Computed values

compound  case  functional  remark  result
a-InGaZnO4 at a low density of 4.75 g/cm³  Ga atom (bonded to 4 O; 3.09 Å from the defect) at interstitial H (charge -1; as a hydroxyl; nearest metals Ga at 2.3 Å, Zn at 2.4 Å, In at 2.6 Å, Zn at 2.9 Å and In at 3.0 Å)  r2SCAN meta-GGA  such values missed their lab check; a learned potential made the glass; metals trap two of the electrons, and in HSE06 such forms are almost never as stable as charge +1; the sign means little, as η is near 1  C_Q(⁷¹Ga) 14.0 MHz; η_Q 0.98
amorphous InGaZnO_x (In/Ga/Zn molar ratio 2/1/1)  O atom (bonded to 3 In and 1 Zn at 1.89 to 2.22 Å), defect-free, quenched sample 5  HSE06 on r²SCAN geometries  such values missed their lab check; a learned potential made the glass  oxygen-17 quadrupolar coupling C_Q 1.65 MHz
bare Mo(110)  reaction C6H9* + H2O → hexyne + OH* at a full inhibitor layer of 3-hexyne (bound by hexyne → C6H9* + ½ H2; 3.3 per nm²), 1.54 nm² cell, gas at 10 Pa  transition-state theory on rev-vdW-DF2//r²SCAN+rVV10  r2SCAN+rVV10 missed its lab check on layers' densities and losses; the loss may only thin the layer  common logarithm of the net per-site reaction rate in s⁻¹ at 150 °C, competition from other reactions ignored -5.4; common logarithm of the net per-site reaction rate in s⁻¹ at 250 °C, competition from other reactions ignored -2.8; common logarithm of the net per-site reaction rate in s⁻¹ at 350 °C, competition from other reactions ignored -1.1; common logarithm of the net per-site reaction rate in s⁻¹ at 450 °C, competition from other reactions ignored 0.0
alpha-quartz SiO2  P–C complex (P_Si–C_O), charge +1, spin 1, about C1 symmetry, nucleus: O with 1 P at 1.53 Å and 1 Si at 1.68 Å, 2.65 Å from the atom with the most spin  HSE06 hybrid DFT  -  principal component of A(¹⁷O) with the smallest absolute value -0.41 MHz; ¹⁷O HFC principal value A_ii (second largest in magnitude) 1.31 MHz; ¹⁷O HFC principal value A_ii (greatest in magnitude) -7.29 MHz; core correction A_1c to the ¹⁷O Fermi-contact hyperfine coupling 2.49 MHz